DFT results

Compound, Symmetry, System, Theory, Remark, Result
B-tantala, -, Na interstitial (Na_i), DFT (r2SCAN), -, Bader charge of the Na atom (defect charge +1) 0.85 e
sinoite (disilicon dinitride oxide), -, Na incorporated on the Si sublattice (Na_Si), DFT (r2SCAN), this charge state isn't settled, Bader charge of the Na atom (defect charge +3) 0.89 e; Bader charge of the Na atom (defect charge +1) 0.87 e; Bader charge of the Na atom (defect charge -3) 0.83 e
orthorhombic germanium selenide, -, Na incorporated on the Ge sublattice (Na_Ge), r2SCAN+rVV10, -, Bader charge of the Na atom (defect charge -1) 0.85 e
tetragonal BTO, P4mm, Na interstitial (Na_i), DFT (r2SCAN), the perfect host is probably unstable at 0 K, Bader charge of the Na atom (defect charge +1) 0.81 e
3C-silicon carbide, F-43m, Na incorporated on the C sublattice (Na_C), DFT (r2SCAN), -, Bader charge of the Na atom (defect charge +3) 0.72 e; Bader charge of the Na atom (defect charge +2) 0.76 e; Bader charge of the Na atom (defect charge +1) 0.77 e; Bader charge of the Na atom (defect charge 0) 0.77 e
2H-tungsten diselenide, -, Na incorporated on the W sublattice (Na_W), r2SCAN+rVV10, this charge state isn't settled, Bader charge of the Na atom (defect charge -1) 0.80 e; Bader charge of the Na atom (defect charge -2) 0.80 e
ordered In0.75Al0.25As, P-43m, "Na incorporated on the Al sublattice (Na_Al), chemically ordered alloy", r2SCAN+rVV10, -, Bader charge of the Na atom (defect charge 0) 0.81 e; Bader charge of the Na atom (defect charge -2) 0.79 e
diamond-cubic germanium, -, substitutional Na (Na_Ge), DFT (r2SCAN), -, Bader charge of the Na atom (defect charge -1) 0.81 e; Bader charge of the Na atom (defect charge -3) 0.79 e
zinc-blende InSb, F-43m, Na on In's site, r2SCAN+rVV10, this charge state isn't settled, Bader charge of the Na atom (defect charge 0) 0.81 e; Bader charge of the Na atom (defect charge -2) 0.81 e
β-Ga2O3, C2/m, "Na on Ga's site, on the 4i site with 6 O neighbours at a mean 1.99 Å", DFT (r2SCAN), -, Bader charge of the Na atom (defect charge 0) 0.86 e; Bader charge of the Na atom (defect charge -2) 0.86 e
ordered Sc0.125Al0.875N, Cm, "Na incorporated on the Al sublattice (Na_Al), alloy with ordered site occupancy, 2a crystallographic site with 4 adjacent nitrogen atoms, 1.91 Å away on average", DFT (r2SCAN), this charge state isn't settled, Bader charge of the Na atom (defect charge +4) 0.83 e; Bader charge of the Na atom (defect charge -2) 0.81 e
rutile SnO2, P42/mnm, Na on Sn's site, DFT (r2SCAN), -, Bader charge of the Na atom (defect charge 0) 0.86 e; Bader charge of the Na atom (defect charge -1) 0.87 e; Bader charge of the Na atom (defect charge -3) 0.87 e
polar orthorhombic zirconium dioxide, -, Na incorporated on the Zr sublattice (Na_Zr), DFT (r2SCAN), this charge state isn't settled, Bader charge of the Na atom (defect charge +1) 0.87 e
ordered Ga0.125Al0.875N, Cm, "Na incorporated on the Ga sublattice (Na_Ga), chemically ordered alloy", DFT (r2SCAN), -, Bader charge of the Na atom (defect charge -2) 0.81 e
cubic Y2O3, Ia-3, "Na on Y's site, on the 8a site with 6 O neighbours at a mean 2.28 Å", DFT (r2SCAN), this charge state isn't settled, Bader charge of the Na atom (defect charge +1) 0.87 e; Bader charge of the Na atom (defect charge -2) 0.87 e
anatase titanium dioxide, I41/amd, Na interstitial (Na_i), DFT (r2SCAN), -, Bader charge of the Na atom (defect charge +1) 0.84 e
2H-tungsten disulfide, P63/mmc, Na incorporated on the W sublattice (Na_W), r2SCAN+rVV10, -, Bader charge of the Na atom (defect charge 0) 0.81 e; Bader charge of the Na atom (defect charge -2) 0.81 e
zinc blende Ge0.5Si0.5, F-43m, Na incorporated on the Si sublattice (Na_Si), DFT (r2SCAN), this charge state isn't settled, Bader charge of the Na atom (defect charge +1) 0.79 e
zircon-type hafnium silicate, -, Na interstitial (Na_i), DFT (r2SCAN), this charge state isn't settled, Bader charge of the Na atom (defect charge -1) 0.84 e
zinc blende aluminum phosphide, F-43m, Na incorporated on the Al sublattice (Na_Al), DFT (r2SCAN), -, Bader charge of the Na atom (defect charge -2) 0.78 e
β-Si3N4, P63/m, Na on Si's site, DFT (r2SCAN), this charge state isn't settled, Bader charge of the Na atom (defect charge +3) 0.87 e; Bader charge of the Na atom (defect charge 0) 0.86 e; Bader charge of the Na atom (defect charge -1) 0.85 e; Bader charge of the Na atom (defect charge -2) 0.85 e; Bader charge of the Na atom (defect charge -3) 0.82 e